Calculated properties

Compound  Symmetry  System  experiment  Theory  Remark  Result
MgScCu2Ga2  P-3m1, No. 164  -  -  r2SCAN+D3(BJ)  -  formation enthalpy -0.40 eV/atom
ScRh3Si7  R-3c  Ge substituting for Si (8-fold site), 1 in 28  -  PBEsol  -  substitution energy 0.45 eV
Fe3Co4Ge2  P-3m1  Ga substituting for Ge, 1 in 8  -  r2SCAN  -  cell length a 4.018 Å; lattice constant c 7.479 Å; average nearest-neighbor distance at the 8-coordinate dopant site 2.492 Å; change in average atomic volume 0.019 %
Ag2PO4  Fddd, No. 70  S_P, 1 out of 6  -  r2SCAN  doubtful: it includes the strain energy of another functional's geometry  substitution energy 2.57 eV
TaNb4Se2S2  C2/m  (001) surface, 13.9 Å film  -  PBEsol  -  DOS within ~0.2 eV of EF 0.519 states/eV per atom
WAl5  C2/c, No. 15  Mo_W, 1 out of 6  -  SevenNet-0 (machine-learned potential)  -  substitution energy -0.45 eV
Ga2S3 (digallium trisulfide)  Cm, No. 8  Ge_Ga (site 4 of 4), 1 out of 12  -  r2SCAN  -  cell length a 16.13 Å; b-axis length 3.713 Å; lattice constant c 8.972 Å; average nearest-neighbor distance at the 4-coordinate dopant site 2.415 Å; change in average atomic volume 1.008 %
BeHg3Te4  I-42m  Cd substituting for Hg (site 2 of 2), 1 in 12  -  HSE06  doubtful: it includes the strain energy of another functional's geometry  substitution energy -0.61 eV
bcc Fe  Im-3m  -  saturation moment per atom 2.216 μB (α, bcc)  HSE06  -  total magnetic moment per atom 2.74 Bohr magnetons per atom
NiAs-type titanium monosulphide  -  (11-20) surface plane, 11.2 Å thick layer  -  r2SCAN  -  WF 3.75 eV
Sc4BiS2  P21/m  Pb substituting for Bi, 1 in 4  -  r2SCAN  -  cell length a 3.848 Å; b-axis length 12.44 Å; lattice constant c 6.392 Å; average nearest-neighbor distance at the 8-coordinate dopant site 3.057 Å; change in average atomic volume -0.043 %
ScHfRhZn  P4mm, No. 99  (110) surface plane, 4.6 Å thick layer  -  r2SCAN  -  surface formation energy 1.57 J m⁻²
Zr2Sn2S7Se  Pm  sheet, 2 layers  -  rVV10  doubtful  electron affinity 6.33 eV
Hf3NbN4  R-3m, No. 166  Bi_Nb, 1 out of 4  -  r2SCAN+SOC  -  substitution energy 6.96 eV
AgInSe2 (AISe)  R3m, No. 160  (11-20) surface plane, 6.5 Å thick layer  bulk AgInSe2 (chalcopyrite, I-42d): band gap 1.24 eV (300 K)  HSE03  -  computed band gap 1.37 eV
Ti3Bi  I4/mcm, No. 140  (100) surface plane, 10.7 Å thick layer  -  LDA  doubtful: it includes the strain energy of another functional's geometry  surface formation energy 1.41 J m⁻²